PuSBr [Pmmn]; r²SCAN+rVV10; electron effective mass: 7.80 m_e
Tl2AcScTe4 [P2/m]; r²SCAN+rVV10; electron effective mass: 0.74 m_e